1. Al(CH₃)Cl* dissociation into AlCl* and CH₃* on Rh(111): r²SCAN+rVV10//rev-vdW-DF2 (remark: the same calculation in rev-vdW-DF2 missed its lab check; the slab's lower magnetic state isn't used) intrinsic activation energy of the surface step, from the adsorbed reactant 0.17 eV
2. Re2Al [I4/mmm], randomly placed Al vacancies, 6.2 per 100 lattice sites, or 19% of the Al sites: PBEsol (remark: a cell changed shape, which a film might not allow) density of states at the Fermi level 0.46 states/(eV atom)
3. Hf₀.₂₅Zr₀.₇₅O₂ in the tetragonal P42/nmc structure with Sr replacing 3.12% of the cations, charge-balanced by vacancies on 1.56% of the O sites, fully relaxed, single Zr₂₄Hf₇SrO₆₃ SQS: HSE06 (remark: not checked against measurements; the tetragonal cell is distorted, and is tetragonal only on average) ε_∞ (mean) 4.59
4. gas-phase reaction Al(N(CH3)2)2Br → AlH(N(CH3)2)Br + CH3NCH2: transition-state theory on ωB97M(2)//PBE0-D3(BJ) with Lindemann falloff (remark: the same calculation in ωB97M-V missed its lab check on main-group rates) log10 k (s⁻¹) at 300 °C in 100 Pa N₂ -2.9
5. surface reaction Al(C₂H₅)₂* + ScCl₃* ⟶ Al(C₂H₅)₂Cl* + ScCl₂* on the Al/Sc-terminated Al₃Sc(111) slab: rev-vdW-DF2 (remark: this method puts whole depositions too far uphill) reaction energy at infinite separation of the adsorbed species 0.72 eV
6. lone platinum adatom on monolayer WSe₂: transition-state theory on rev-vdW-DF2 with r²SCAN+rVV10's prefactor (remark: the same calculation in r2SCAN+rVV10 missed its lab check on barriers) per-path rate constant for hopping in the lowest-barrier direction at 25 °C 23000 s⁻¹, per-path rate constant for hopping in the lowest-barrier direction at 100 °C 1.1e+06 s⁻¹, per-path rate constant for hopping in the lowest-barrier direction at 250 °C 9.7e+07 s⁻¹, per-path rate constant for hopping in the lowest-barrier direction at 400 °C 1.1e+09 s⁻¹
7. gaseous AsO2, name: arsenic dioxide: ωB97X-D3(BJ) ω_1 (harmonic, 3 modes in ascending order) 287 cm⁻¹, ω_2 (harmonic, 3 modes in ascending order) 892 cm⁻¹, ω_3 (harmonic, 3 modes in ascending order) 942 cm⁻¹
8. a-GaZnO (Ga:Zn = 5:1), O atom (bonded to 2 Ga; 3.70 Å from the defect) at an O vacancy (charge +2; the missing O was bonded to 1 Ga and 2 Zn; nearest metals Ga at 2.3 Å, Zn at 2.9 Å, Ga at 2.9 Å, Zn at 2.9 Å and Ga at 3.3 Å): r2SCAN (remark: not checked against measurements; a learned potential made the glass; without the cell's charged background, about 0.2 eV higher per unit of positive charge; with the core hole its sign may differ) ΔE_B(O 1s, initial state) with respect to the pristine-film O average -1.08 eV, initial-state O 1s core-level shift (CLS) from the same atom's binding energy in the pristine structure -0.01 eV
9. *AlClF → *AlF + *Cl on the Al/Ir-terminated IrAl(110) facet: harmonic transition-state theory on RPBE//rev-vdW-DF2 log10 k_f(200 °C) in s⁻¹ 7.5, log10 k_f(300 °C) in s⁻¹ 8.4, log10 k_f(400 °C) in s⁻¹ 9.1, log10 of the reverse rate coefficient in s⁻¹ per surface site at 300 °C, for unit coverages of the reacting species 11.1
10. H₂ adsorbed on α-cristobalite SiO₂(101) with 4.9 Si-CH₃ per nm², molecular adsorbate, areal density 0.61 nm⁻²: HSE06-D3//r²SCAN+rVV10 (remark: not checked against measurements) electronic adsorption energy ΔE_ads, exothermic negative -0.08 eV
11. free-standing ZrO₂ slab (parent phase: antipolar orthorhombic Pbca, orientation: (001), cation layers: 2), hkl relative to a 10.1 Å × 5.3 Å × 5.1 Å cell, unpassivated: HSE06 on r²SCAN+rVV10 geometries (remark: not checked against measurements) total energy of the corresponding bulk phase relative to the bulk m-phase (P21/c) 55.1 meV per cation
12. tetragonal MoSi₂ (molybdenum disilicide) [I4/mmm], C11b structure, [001] tension at a constant hydrostatic pressure of 8 GPa, other stress components relaxed, stress and strain relative to the hydrostatic state: PBEsol σ_true (tension, ε = 1%) 5.23 GPa, σ_true (tension, ε = 2.5%) 12.3 GPa, σ_true (tension, ε = 5%) 22.0 GPa, σ_true (tension, ε = 7.5%) 29.2 GPa, σ_true (tension, ε = 10%) 34.6 GPa